DFT results

* tetragonal WSi2 (I4/mmm), (001) surface, 7.8 Å film: PW91 (remark: doubtful: it includes the strain energy of another functional's geometry) surface energy σ 2.37 J m-2
* (001)-oriented bcc Ta surface, slab thickness = 4.9 Å: r2SCAN (remark: doubtful: it includes the strain energy of another functional's geometry) surface energy σ 2.67 J m-2; vs measured: Ta (Im-3m): mean surface energy 2.5 J/m² (at the melting point)